Computed values

tetragonal YLF by r²SCAN → ΔEf -4.07 eV per atom